YbY2RhPd2Pb3 (Amm2) was studied in DFT (r2SCAN), where its dNN(Rh–Pb) equals 2.81 angstrom, its dNN(Pd–Pb) equals 2.89 angstrom, its dNN(Y–Pd) equals 3.03 angstrom and its dNN(Yb–Pd) equals 3.08 angstrom.